Computed values

transition-state theory on r²SCAN+rVV10 run on β-Si3N4(0001) terminated with 6.0 NH2 and 6.0 NH groups per nm², reaction N-H* + Al(iBu)3 → N-Al(iBu)2* + isobutane (first ligand exchange), 1.50 nm² cell (remark: this method missed its lab check on barriers) finished: lg(k/s⁻¹) for passage over the barrier from the adsorbed state at 100 °C = -3.6, lg(k/s⁻¹) for passage over the barrier from the adsorbed state at 200 °C = -0.2, lg(k/s⁻¹) for passage over the barrier from the adsorbed state at 300 °C = 2.0, lg(k/s⁻¹) for passage over the barrier from the adsorbed state at 400 °C = 3.6
ωB97X-D3(BJ) run on transition state of the gas-phase ligand exchange Ta(CH3)3Cl2 + SiH3N(CH3)2 → Ta(N(CH3)2)(CH3)3Cl + SiH3Cl, singlet path finished: length of the Ta-Cl bond being cleaved = 2.79 Å, Mayer bond order (MBO) of the Ta–Cl bond being broken = 0.32, length of the Si-N bond being cleaved = 2.29 Å, Mayer bond order (MBO) of the Si–N bond being broken = 0.34, forming Ta–N bond length = 2.12 Å, Ta–N Mayer bond order (forming bond) = 0.72
r²SCAN molecular dynamics run on InGaZnO4, recoiling O atom, layered, Ga/Zn-ordered structure, axes b < a < c, bonded to 3 In and 1 Zn, 182-atom cell at 0 K, kicked along [0.04 1 0.49], 31° from pointing at a bonded neighbour, on a line that passes 1.1 Å from the O atom 2.6 Å ahead finished: max. PKA displacement (E_PKA = 11.9 eV) = 1.19 Å, max. PKA displacement (E_PKA = 17.2 eV) = 2.27 Å
LAK on r²SCAN geometries run on amorphous In-Ga-Zn-O (In:Ga:Zn = 1:3:6), O atom (bonded to 1 In, 1 Ga and 1 Zn; 2.91 Å from the defect) at an O vacancy with one H 2.9 Å away (charge -1; as H on metal; the missing O was bonded to 1 Ga and 3 Zn; the metals nearest to the vacant site are Zn at 1.7 Å, Ga at 1.7 Å, Zn at 1.7 Å, Zn at 2.6 Å and Zn at 2.9 Å) (remark: such values missed their lab check; a learned potential made the glass; metals trap two of the electrons, and in HSE06 such forms are almost never as stable as charge +1) finished: oxygen-17 quadrupolar coupling C_Q = 4.58 MHz
PBE0-D3(BJ)/SMD//B3LYP-D4 run on the aqueous cleavage of the Si-N bond of Si(OH)3-NH2 (a cluster model of silicon nitride) by H3PO4, 6 further explicit waters, etchant at 1 mol/L, associative path (remark: this method missed its lab check; ωB97M-V's Si-N barriers are far below those from measured etch rates) finished: largest free energy barrier at 25 °C measured from the reactants or any preceding minimum = 28.6 kJ/mol, log10(k_Eyring/s⁻¹) per bond at 25 °C with 1 mol/L etchant = 7.8
LAK on r²SCAN geometries run on amorphous In-Ga-O with In:Ga = 1:1, In atom (bonded to 6 O; 2.67 Å from the defect) at an O vacancy holding one H (charge +1; as H on metal; the missing O was bonded to 3 In and 1 Ga; nearest metals In at 2.5 Å, In at 2.5 Å, In at 2.7 Å, Ga at 2.7 Å and In at 3.0 Å) (remark: such values missed their lab check, which had only other elements; a learned potential made the glass; includes a lasting rearrangement of the glass) finished: quadrupole coupling constant C_Q of ¹¹⁵In = -202 MHz
DD-r²SCAN run on baddeleyite (zirconium dioxide), Ti_Zr center, net spin 1 μB at charge +1 and 0 μB at charge 0 (remark: the same atoms are lower as another defect; the host itself traps this carrier about as well) finished: (+/0) defect level above the top of the valence band = 0.85 eV, (+/0) defect level below the bottom of the conduction band = 5.16 eV
transition-state theory on HSE06-D3(BJ)//r²SCAN+rVV10 run on hydroxylated (101) surface of α-cristobalite SiO2 with 4.9 single silanol groups nm⁻², etch step (*NH)2(*O)SiF + HF(g) + NH3(g) → (*NH)(*O)SiF2···*NH2 + NH3(g) (HF adding across the Si-N back bond, with NH3 as the proton's relay; NH in place of two of the site's O neighbours), 1.63 nm² cell (remark: r2SCAN+rVV10 missed its lab check on barriers; a higher saddle may lie on the way; the products lie above the transition state; the saddle covers only a later part of the step) finished: lg(k/s⁻¹) at 25 °C, reactant already adsorbed = 2.2, lg(k/s⁻¹) at 250 °C, reactant already adsorbed = 6.7, lg(k/s⁻¹) at 600 °C, reactant already adsorbed = 9.1
detailed balance with unit sticking on rev-vdW-DF2 run on CH3CH2CH2CH3/Ir(100) (remark: this method missed its lab check on binding energies) finished: lg(k_des/s⁻¹) at T = 200 °C = 9.6, lg(k_des/s⁻¹) at T = 300 °C = 10.7, lg(k_des/s⁻¹) at T = 400 °C = 11.4
HSE06 ΔSCF on r²SCAN geometries run on alpha-Al2O3 (space group R-3c), F on O's site next to Zn on Al's site, charge -2, atom: F with 3 Al at 1.77 to 2.29 Å, 3 O at 2.16 to 2.29 Å and 1 Zn at 2.17 Å, part of the defect (remark: such values missed their lab check, which had only other elements) finished: F 1s core-level shift with respect to F_O in the +1 charge state = -4.53 eV
r²SCAN+rVV10 run on initially bare rutile GeO2(110), after adsorbing 3.7 HCl per nm², reaction HCl(g) → HCl(surface, split or whole), 1.07 nm² cell (remark: not checked against measurements; sensitive to the slab's thickness) finished: mean ΔE_rxn from zero up to this coverage = -1.62 eV, avg. reaction energy, initial coverage 2.8 nm⁻², final coverage as stated = -1.10 eV
HSE06+D3(BJ) run on V_S+H near the h-BN/1L-MoS2 interface, 1.5 Å into the monolayer MoS2 from interface 1 (remark: one site in one model; includes a wider rearrangement of the stack; this method missed its lab check) finished: defect level (+1/0) above the valence band edge of monolayer MoS2 = 0.75 eV, defect level (0/-1) above the valence band edge of monolayer MoS2 = 1.41 eV
HSE run on wurtzite gallium nitride, (Zn_Ga–F_i) defect complex, in its lowest form at each charge (remark: not checked against measurements) finished: algebraically smallest eigenvalue of P_ij, the elastic dipole tensor, in the -1 charge state with E_F at the valence-band edge (positive if the crystal expands) = 11.1 eV, middle of the three eigenvalues of the elastic dipole P, charge state q = -1, Fermi level pinned at the VBM, P > 0 for expansion = 12.4 eV, largest elastic dipole eigenvalue at charge -1, Fermi energy at the valence-band maximum (positive if the lattice expands) = 20.4 eV
PBEsol on HSE06 geometries run on cubic MgO (magnesium oxide) (space group Fm-3m), Au_Mg center, charge +1, spin 1, about Oh symmetry, nucleus: Mg with 6 O at 2.07 to 2.14 Å, 3.02 Å from the atom with the most spin, mean of 12 alike (remark: the isotropic part lacks core polarization) finished: isotropic part of the ²⁵Mg hyperfine tensor = 0.48 MHz, axial component b of the ²⁵Mg hyperfine tensor (A_∥ = A_iso + 2b) = -0.09 MHz
HSE06 ΔSCF on r²SCAN geometries run on amorphous In-Ga-Zn-O (In:Ga:Zn = 5:1:3), random atom, defect-free (remark: not checked against measurements; a learned potential made the glass) finished: XPS binding-energy shift of O 1s from the oxygen average in the defect-free film (highest value among 48 sites) = 0.81 eV, intersite spread in the chemical shift of the O 1s photoelectron binding energy (1σ, 48 sites) = 0.36 eV, O 1s core-level shift (CLS) from the mean O 1s binding energy of the defect-free film, averaged over the 6 sites with 2 In and 1 Ga nearest neighbours = 0.14 eV, O 1s core-level shift (CLS) from the mean O 1s binding energy of the defect-free film, averaged over the 5 sites with 2 In and 1 Zn nearest neighbours = -0.52 eV, O 1s core-level shift (CLS) from the mean O 1s binding energy of the defect-free film, averaged over the 10 sites with 2 In and 2 Zn nearest neighbours = 0.03 eV
HSE06 ΔSCF on r²SCAN geometries run on 4H-SiC (space group P63mc), B on C's site next to S on C's site, 4H polytype, charge +1, on the C site with 4 Si at 1.89 Å and the C site with 4 Si at 1.88 to 1.90 Å, atom: S with 4 Si at 2.17 to 2.20 Å, part of the defect (remark: such values missed their lab check, which had only other elements) finished: S 2p core-level shift with respect to S_C in the +2 charge state = -0.53 eV
r²SCAN+rVV10 run on Ge(100)-(2×1), with one F on each dimer atom, etch step (*Ge)2GeF2 + H2O(g) → (*Ge)GeF2(OH) + *GeH (H2O breaking the Ge-Ge back bond; once the site has reacted with 1 F2), 1.28 nm² cell (remark: this method missed its lab check on barriers) finished: activation barrier relative to the adsorbed reactants = 1.51 eV, saddle-point energy relative to the separated-reactant asymptote = 0.72 eV, ΔE‡_rev = 0.65 eV
RPBE on rescaled rev-vdW-DF2 geometries run on subsurface interstitial H under the Mo(100) surface, 1.3 H atoms/nm², most stable site 2.15 to 4.3 Å deep (remark: the same calculation in rev-vdW-DF2 missed its lab check on pure metals) finished: E − E(H on surface) = 1.21 eV
r²SCAN with HSE06 band edges + a polaron self-interaction correction run on β-gallium(III) oxide, B_Ga center, on the 4i site with 4 O neighbours at a mean 1.85 Å (remark: such peaks were too low in GaN) finished: vertical emission energy for radiative electron capture by the +1 state = 1.91 eV
PBEsol on r²SCAN geometries run on cubic Ta (tantalum) (space group Im-3m), bismuth diffusing by the vacancy mechanism, on Ta's site, paired with a vacancy of Ta (remark: not checked against measurements) finished: activation energy for migration in three dimensions = 1.12 eV, maximum saddle-point energy of the dopant-moving jumps, with the lowest dopant–vacancy pair as zero = 0.42 eV, binding energy of the solute–vacancy pair (positive values mean binding) = 0.69 eV
HSE run on silicon-I, (Bi_Si–Ni_i) defect complex, net spin 0 μB at charge +1 and 1 μB at charge 0 (remark: the pair isn't bound at some charges; such values missed their lab check) finished: Franck–Condon shift d_FC in charge state +1, from the geometry of charge state 0 = 0.02 eV, Huang–Rhys factor for lattice relaxation after the charge-state change 0 → +1, evaluated in charge state +1 = 0.82, effective phonon energy ħΩ in charge state +1, along the +1/0 configuration coordinate = 27 meV, Franck–Condon shift d_FC in charge state 0, from the geometry of charge state +1 = 0.02 eV, Huang–Rhys factor for lattice relaxation after the charge-state change +1 → 0, evaluated in charge state 0 = 0.76, effective phonon energy ħΩ in charge state 0, along the +1/0 configuration coordinate = 24 meV
PBEsol on r²SCAN geometries run on orthorhombic IrSi (iridium monosilicide) (space group Pnma), Ga dissolved, rich limits set by the pure elements or spontaneous vacancies, ignoring other compounds (remark: the same calculation in r2SCAN missed its lab check) finished: equilibrium E_a for Si-vacancy-assisted diffusion from the ground-state site, Ir-rich = 3.23 eV, equilibrium activation energy for diffusion by the Si vacancy mechanism, relative to its most stable site (Si-rich limit) = 5.79 eV
ωB97M-V/C-PCM//B3LYP-D4 run on the aqueous cleavage of the Ga-As bond of Ga(OH)2(H2O)-AsH2 (a cluster model of GaAs) by HF, 6 further explicit waters, etchant at 1 mol/L, a path on which the metal first binds the new group (remark: this method missed its lab check; in ωB97M-V/SMD it lies below a neighboring minimum, so is no barrier from that side; includes the metal's uptake of water; the metal may hold too few waters) finished: ΔG‡ for Ga-As bond cleavage via TS3 measured from the separated reactants at 25 °C = -3.4 kJ/mol
r²SCAN + one-dimensional multiphonon theory with HSE06 coupling run on tetragonal STO, Cu_Ti center, net spin 2 μB at charge -1 and 1 μB at charge -2 (remark: depends on the cell's size; may include a distortion of the host itself; from an extrapolated curve; depends on where the coupling is taken; such values missed their lab check badly, and real capture can be far faster) finished: direct multiphonon electron capture cross-section at 300 K, charge state -1 = 1.7e-15 cm²
r²SCAN+rVV10 run on rhombohedral Sb2Te3 (antimony(III) telluride) (space group R-3m), tetradymite structure, in tension along [0001], other stresses relaxed (remark: on a k-mesh that may miss the band edges) finished: calculated energy gap E_g at tensile strain ε = 0% = 0.28 eV, calculated energy gap E_g at tensile strain ε = 1% = 0.34 eV, calculated energy gap E_g at tensile strain ε = 2.5% = 0.42 eV, calculated energy gap E_g at tensile strain ε = 5% = 0.54 eV, calculated energy gap E_g at tensile strain ε = 7.5% = 0.65 eV, calculated energy gap E_g at tensile strain ε = 8.8% = 0.70 eV
r²SCAN+rVV10 run on (0001) facet of LaF3, ligand transfer F* + AlH(CH3)2 → H* + AlF(CH3)2, which hands H to a top La atom (originally bonded to 9 F), 1.33 nm² cell finished: zero-point correction to the adsorption energy before reaction = 0.07 eV
ωB97M-V/SMD//B3LYP-D4 run on aqueous cleavage of the Ge-H bond of Ge(GeH3)3-H (a cluster model of germanium) by HF with H3O⁺, 3 further explicit waters, etchant at 1 mol/L, its parts already together, direct path with no adduct (remark: this method missed its lab check) finished: E_el(reactant complex) − E_el(separated reactants) = -28.4 kJ/mol, electronic energy of the transition state in which Ge-F forms, Ge-H breaks and 3 H are transferred, measured from the separated reactants = 78.4 kJ/mol, electronic energy of the product complex relative to the isolated reactants = -29.3 kJ/mol
r²SCAN run on AlSb:O (F-43m, [O] = 1.1×10²¹ cm⁻³, 6.25% of the Sb sublattice), periodic array of neutral dopants, at the undoped r2SCAN+rVV10 lattice, site symmetry 3m (remark: not checked against measurements) finished: average linear lattice strain if the cell were allowed to relax = -1.300 %, Δa/a per unit doping concentration = -12.15 Å3, calculated band gap change due to dopant-induced lattice strain alone = -0.054 eV
PBEsol + Kubo-Greenwood run on RhAl (space group Pm-3m), randomly placed Ti atoms on Al sites, 11.8 per 100 lattice sites, or 24% of the Al sites, atoms at rest, averaged over directions finished: ρ_0 = 94.9 uOhm cm, residual resistivity per unit defect concentration = 8.0 μΩ cm per % of sites
HSE06 + transition-state theory with r²SCAN prefactors run on interstitial H in non-crystalline In-Sn oxide of metal ratio In:Sn = 5:1, mean over samples (remark: a learned potential made the glass; the activation energy is too high, to judge by measurements on In-Ga-Zn oxides) finished: Arrhenius E_a of defect diffusivity D, charge +1, 100–400 °C = 1.31 eV
PBE0-D3(BJ)//ωB97X-D3(BJ) run on gas-phase ion-pair formation e⁻ + PMe2(OiPr) → PMe(OiPr)⁺ + CH3⁻ + e⁻ (remark: not checked against measurements) finished: thermochemical threshold at 0 K = 9.98 eV
PBEsol + Kubo-Greenwood run on cubic Al3Sc (scandium trialuminide) (space group Pm-3m), chlorine atoms randomly occupying aluminum lattice sites, 12.0 per 100 lattice sites, or 16% of the Al sites, atoms at rest, averaged over directions (remark: many defects may have changed form on relaxing) finished: ρ_0 = 149 uOhm cm, residual resistivity per unit defect concentration = 12 μΩ cm per % of sites